Simulation summary

- Pt(111) with a terrace Cl coverage of 5.6 nm⁻², etch step *PtCl3 + *Cl → PtCl4(g) (the Pt is an adatom, and takes Cl from the terrace), periodic surface cell, 1.07 nm² in area: r2SCAN+rVV10 (remark: not checked against measurements; its electronic state is in doubt) energy change of the surface reaction up to the adsorbed products, without desorption 0.12 eV, reaction energy, final state the adsorbed product in its most stable form found -0.05 eV
- surface reaction cyclo[C(CH3)CH2CH2CH2CH2](ads) → cyclo[C(CH3)CH2CH2CH2CH](ads) + H(ads) on Rh(111): rev-vdW-DF2 (remark: not checked against measurements) reaction energy for separately adsorbed reactants and products -0.51 eV
- otherwise clean Si(001)-(2×1) with rebonded SB step edges, reaction CH3* + H* → CH4(g) (recombinative desorption) at two neighbouring rebonded atoms at a step's foot (Si-CH3 and Si-H), slab model with a 4.73 nm² lateral cell: HSE06-D3(BJ)//r2SCAN+rVV10 (remark: not checked against measurements; a structure isn't fully relaxed; its electronic state is in doubt; other bonds change too; the steps were kept buckled, though a level form with spins is lower in some methods) ΔE to the non-interacting products (reaction energy) 2.01 eV, pre-desorption reaction energy (to adsorbed products) 1.78 eV
- scission of surface-bound Si(CH3)3 into surface-bound Si(CH3)2 and CH3 on Cu(111): r2SCAN+rVV10//rev-vdW-DF2 (remark: not checked against measurements) reaction energy for separately adsorbed reactants and products 0.70 eV
- H2* + I* → HI* + H* on the aluminum-terminated (110) surface of Al3Ti: optB88-vdW//rev-vdW-DF2 (remark: not checked against measurements) reaction energy for separately adsorbed reactants and products 1.24 eV
- dissociation of SiI3OC(CH3)(CHC(CH3)(O))* into SiI2OC(CH3)(CHC(CH3)(O))* and I* on Si-terminated PtSi(011) (lattice parameters b < a < c): RPBE//rev-vdW-DF2 (remark: not checked against measurements; a lower, chelated state may have been missed) reaction energy for separately adsorbed reactants and products -1.41 eV
- adsorbate-free (010) face of NiSi (Miller indices referred to the Pnma cell with b shortest), reaction MoCl5 → MoCl4* + Cl* at a full inhibitor layer of aniline (bound by aniline → C6H6N* + H*; 2.7 per nm²), less one molecule per cell,, 1.13 nm² of surface per supercell: optB88-vdW//r2SCAN+rVV10 (remark: not checked against measurements; other bonds change too; the slab has a lower form) reaction energy before product desorption, relative to the separated reactants -3.36 eV
- H2O + F → HF + OH reaction with all species adsorbed on W(110): rev-vdW-DF2 (remark: not checked against measurements) reaction energy for separately adsorbed reactants and products 0.30 eV
- dissociation of adsorbed CH3CH2CC into adsorbed CH3CHCC and H on the Co/Si-terminated CoSi2(110) surface: RPBE//rev-vdW-DF2 (remark: not checked against measurements) reaction energy for separately adsorbed reactants and products 0.56 eV
- surface reaction SiCl3F* → SiCl3* + F* on the Si-terminated MnP-type RhSi(011) surface (axes b < a < c): r2SCAN+rVV10//rev-vdW-DF2 (remark: not checked against measurements) reaction energy for separately adsorbed reactants and products -1.18 eV
- the reaction H2* + O* → OH* + H* on Mo/Si-terminated tetragonal MoSi2(110): RPBE//rev-vdW-DF2 (remark: not checked against measurements) reaction energy for separately adsorbed reactants and products 0.48 eV
- CH3OH(a) → CH2OH(a) + H(a) on the Si-terminated (111) face of TiSi2, Strukturbericht C54: r2SCAN+rVV10//rev-vdW-DF2 (remark: not checked against measurements) reaction energy for separately adsorbed reactants and products 0.19 eV
- the reaction PFO* → PO* + F* on Ir(111): optB88-vdW//rev-vdW-DF2 (remark: not checked against measurements) reaction energy for separately adsorbed reactants and products 0.59 eV
- fluorinated wz-ZnO(10-10), 11.9 F nm⁻², ligand transfer F* + Al(C2H5)3 → C2H5* + AlF(C2H5)2, which hands C2H5 to a top Zn atom (originally bonded to 4 F and 1 O), periodic surface cell, 1.34 nm² in area: r2SCAN+rVV10 (remark: not checked against measurements; the surface is metastable, as it has a lower form) ΔE_rxn (separated reactants → separated products) -0.56 eV
- clean Ru(0001) surface, reaction Ru(PhEt)(Et-chd) → Ru(PhEt)* + Et-chd* (Ru(PhEt)(Et-chd) = (1-ethyl-1,4-cyclohexadiene)(ethylbenzene)ruthenium) at a full inhibitor layer of aniline (bound by aniline → C6H6N* + ½ H2; 1.9 per nm²), 1.57 nm² of surface per supercell: r2SCAN+rVV10 (remark: not checked against measurements; a spectator ligand has slipped on or left its metal; the inhibitors move aside, over an unknown barrier) reaction energy before product desorption, relative to the separated reactants -0.13 eV
- CH3C(CH3)N + O → CH3C(CH2)N + OH reaction with all species adsorbed on Mo(321): rev-vdW-DF2 (remark: not checked against measurements) reaction energy for separately adsorbed reactants and products 0.02 eV
- OH-terminated amorphous Ta2O5 (4.7 OH nm⁻²), reaction Mo(cht)(CO)3 → Mo(cht)(CO)2* + CO (Mo(cht)(CO)3 = tricarbonyl(cycloheptatriene)molybdenum), 1.27 nm² of surface per supercell: r2SCAN+rVV10 (remark: not checked against measurements; one patch of a glass that a learned potential made; other bonds change too; the slab has a lower form) reaction energy before product desorption, relative to the separated reactants -0.62 eV, ΔE_rxn (separated reactants → separated products) -0.09 eV, desorption energy of the gaseous by-product 0.53 eV
- Si36N22C28H54 model of a-SiCN:H at 39 at% H, reaction Si-N + H2O → Si-OH + H-N of one molecule with one Si-N bond, one typical scissile bond (1.72 Å), attack at Si bearing 3 N and 1 C, leaving-group N attached to 1 H and 2 Si at 118° and 128° to the scissile bond: r2SCAN on r2SCAN+rVV10 geometries (remark: the same calculation in r2SCAN+rVV10 missed its lab check on reaction energies; the glass is a bond-switching model) Δ_rE relative to the infinitely separated molecule and glass, negative if exoergic 0.62 eV
- amorphous SiO2 with 4.1 OH per nm², reaction [C4H12NSi]* + Ru(dmbd)(CO)3 → [C4H12NSi]Ru(dmbd)(CO)2* + CO (Ru(dmbd)(CO)3 = tricarbonyl(2,3-dimethylbutadiene)ruthenium) at a full inhibitor layer of bis(dimethylamino)dimethylsilane (bound by SiMe2(NMe2)2 + H* → SiC4H12N* + C2H7N; 2.1 per nm²), 1.45 nm² cell: r2SCAN+rVV10 (remark: not checked against measurements; one patch of a glass that a learned potential made; the slab has a lower form) reaction energy before product desorption, relative to the separated reactants 0.52 eV, ΔE_rxn (separated reactants → separated products) 0.69 eV
- Si0.5Ge0.5(100)-(2×1), with one F on each dimer atom, etch step (*Ge)(*Si)SiF2 + H(g) → (*Si)SiHF2 + *Ge• (H• breaking the Si-Ge back bond, from the Si side; once the site has reacted with 1 F2), one Si at the site starts with bonds of 1.59 and 1.59 Å to F, 2.34 Å to another Si and 2.38 Å to Ge, simulation cell of 1.22 nm²: HSE06-D3(BJ)//r2SCAN+rVV10 with a CCSD(T) cluster correction (remark: not checked against measurements; its electronic state is in doubt; one random arrangement of the alloy) reaction energy referenced to the separated reactants -1.35 eV
- formation of acac* and O* from CH3C(O)2CHC(CH3)O* on the (0001) surface of Co, acac: acetylacetonate: r2SCAN+rVV10//rev-vdW-DF2 (remark: not checked against measurements) reaction energy for separately adsorbed reactants and products -0.34 eV
- amorphous SrTiO3 network, reaction Sr-O + H2O → Sr-OH + H-O of one molecule with one Sr-O bond, one site picked for a low TS, d(Sr–O) = 2.76 Å, CN(attacked Sr) = 7 O, CN(leaving O) = 2 Ti + 2 Sr, angles to the bond at O = 93°, 95°, 135°: r2SCAN+rVV10 (remark: this method missed its lab check on reaction energies; a learned potential made the glass; other bonds change too; the search is unsure in glasses with a metal; the attacked bond doesn't fully break) Δ_rE relative to the infinitely separated molecule and glass, negative if exoergic -0.82 eV
- reaction AlH(CH3)2* → AlH(CH3)* + CH3* on Al-terminated γ-TiAl(110): rev-vdW-DF2 (remark: this method puts whole depositions too far uphill) reaction energy for separately adsorbed reactants and products 0.09 eV
- CH3C(CH)NC + O → CH3C(C)NC + OH reaction with all species adsorbed on Ni(111): rev-vdW-DF2 (remark: not checked against measurements) reaction energy for separately adsorbed reactants and products -0.05 eV
- hydroxyl-covered hexagonal La2O3(0001) (OH coverage 10.0 nm⁻²), reaction HfCl4 → HfCl3* + Cl*, 1.20 nm² of surface per supercell: r2SCAN+rVV10 (remark: not checked against measurements; other bonds change too; the slab has a lower form; the surface has many forms, and lower ones may exist) reaction energy before product desorption, relative to the separated reactants -4.13 eV
- surface reaction SiH4(ads) → SiH3(ads) + H(ads) on CoSi(100) (Co/Si termination, Co precoverage 20.5 nm⁻²), slab area 1.17 × 10⁻¹⁴ cm² per cell: optB88-vdW//rev-vdW-DF2 (remark: not checked against measurements; it may split as it lands; an adsorbed state may be short-lived) reaction energy for separately adsorbed reactants and products -0.90 eV
- hydroxylated monoclinic ZrO2(-111), with 4.5 bridging OH per nm², reaction Mo(CO)6 → MoC6O6* (in which its C bonds to the surface's O), 1.33 nm² cell: HSE06-D3(BJ)//r2SCAN+rVV10 (remark: not checked against measurements) reaction energy before product desorption, relative to the separated reactants -0.93 eV
- the reaction cyclo[CH2CH2CHCHCH]* → CpH* + H* on Si-terminated NiSi2(111): rev-vdW-DF2 (remark: not checked against measurements) reaction energy for separately adsorbed reactants and products 0.18 eV
- HfSi(210) surface reaction CH2NH* → CHNH* + H* (Si-terminated slab, cell edges b < c < a): r2SCAN+rVV10//rev-vdW-DF2 (remark: not checked against measurements) reaction energy for separately adsorbed reactants and products 0.24 eV
- amorphous MoO3 with 4.1 OH per nm² (a model of molybdenum's native oxide), reaction O-H* + MoOF4 → O-MoF4(OH)*, 1.46 nm² cell: ωB97M-V//r2SCAN+rVV10 (remark: not checked against measurements; one patch of a glass that a learned potential made) reaction energy before product desorption, relative to the separated reactants 0.09 eV
- amorphous Al2O3 with 7.2 OH per nm², reaction C4H11O3Si* + H* → C4H10 + H2O3Si* at a full inhibitor layer of butyltrihydroxysilane (bound by Si(nBu)(OH)3 + OH* → SiC4H11O3* + H2O; 3.6 per nm²), 1.11 nm² cell: optB88-vdW//r2SCAN+rVV10 (remark: r2SCAN+rVV10 missed its lab check on layers' densities and losses; one patch of a glass that a learned potential made; the slab has a lower form) E_rxn, adsorbed final state -0.46 eV, energy change of reaction, with the gaseous product released from the surface 0.10 eV, desorption energy of the gaseous by-product 0.56 eV
- OH-terminated amorphous HfO2 (6.7 OH nm⁻²), reaction O-H* + SiMe2(nBu)(NMe2) → O-SiMe2(nBu)* + HNMe2 (SiMe2(nBu)(NMe2) = butyl(dimethylamino)dimethylsilane), 1.19 nm² of surface per supercell: optB88-vdW//r2SCAN+rVV10 (remark: not checked against measurements; one patch of a glass that a learned potential made) reaction energy before product desorption, relative to the separated reactants -2.20 eV, ΔE_rxn (separated reactants → separated products) -1.22 eV, desorption energy of the gaseous by-product 0.97 eV